Calculations on K2Ta2P3Cl3 in Amm2, orthorhombic with WC yield a volume of 22.1 Å³/atom.